First-principles data

Within DFT-r2SCAN, Sr2MgAg4Al3 (P-4m2) is found to have an atomic volume of 23 Å3/atom.
monoclinic C₁₂H₆KN₄O₂S (P2₁/m) was studied in r²SCAN+rVV10, where its abs(C_Q) for O equals 7.58 MHz, its highest O NQR frequency equals 2.27 MHz, its electric field gradient (EFG) V_zz at sulfur nuclei equals 3.54 ×10²¹ V/m², its quadrupole asymmetry parameter for sulfur equals 0.75, its abs(C_Q) for S equals 5.94 MHz and its highest S NQR frequency equals 3.24 MHz.
rhombohedral Na₃La₃SnS₈ (R3̄m) was studied in r²SCAN+rVV10, where its ⟨V_Bader⟩(Na) equals 9.4 Å^3, its ⟨V_Bader⟩(La) equals 21.4 Å^3, its ⟨V_Bader⟩(Sn) equals 15.2 Å^3 and its ⟨V_Bader⟩(S) equals 34.3 Å^3.
triclinic Nb₂V₅Mo₄ (P1̄) was studied in DFT-r2SCAN, where its number of electrons in occupied 4d states per Nb atom equals 4.4, its centroid of the occupied Nb 4d PDOS (E_F = 0) equals -1.97 eV, its number of electrons in occupied 3d states per V atom equals 3.9, its centroid of the occupied V 3d PDOS (E_F = 0) equals -1.37 eV, its number of electrons in occupied 4d states per Mo atom equals 5.3 and its centroid of the occupied Mo 4d PDOS (E_F = 0) equals -2.35 eV.
Within DFT-r2SCAN, monoclinic ZrPN₃ (C2/c) is found to have a 46 component of the elastic stiffness tensor in Voigt notation of -12.4 GPa.
Within DFT-r2SCAN, Zr3GeAs2 (Immm) is found to have a 11 component of the elastic stiffness tensor in Voigt notation of 210 GPa, a 12 component of the elastic stiffness tensor in Voigt notation of 36.7 GPa, a 13 component of the elastic stiffness tensor in Voigt notation of 121 GPa, a 22 component of the elastic stiffness tensor in Voigt notation of 298 GPa, a 23 component of the elastic stiffness tensor in Voigt notation of 37.3 GPa and a 33 component of the elastic stiffness tensor in Voigt notation of 208 GPa.
orthorhombic Mg₃Cu₄P₄ (Immm) was studied in DFT-r2SCAN, where its average interband ε₂ between 800 and 2500 nm equals 7.9.
monoclinic Rb₂YPuO₄ (P2/m) was studied in DFT-r2SCAN, where its distance to the convex hull equals 15 meV atom⁻¹, its crystal binding energy relative to isolated atoms equals 5.34 eV atom⁻¹, its mass per unit volume equals 6.63 g/cm3 and its SOC-corrected formation energy equals -2.802 eV atom⁻¹.